Simulation summary

formula; system; functional; remark; log10 of the rate constant (s⁻¹) for reaction from the adsorbed state at 300 °C; log10 of the rate constant (s⁻¹) for reaction from the adsorbed state at 400 °C
(101) face of α-cristobalite (SiO2) bearing 4.9 single silanols (≡Si–OH) per square nanometre; "reaction O-GeCl3* + H2O → O-GeCl2(OH)* + HCl (co-reactant's ligand exchange; following O-H* + GeCl4 → O-GeCl3* + HCl; the grafted Ge is bonded to one O of the surface), in-plane supercell area of 1.63 nm²"; transition-state theory on HSE06-D3(BJ)//r²SCAN+rVV10 with a CCSD(T) cluster correction; r2SCAN+rVV10 missed its lab check on barriers; 2.1; 3.4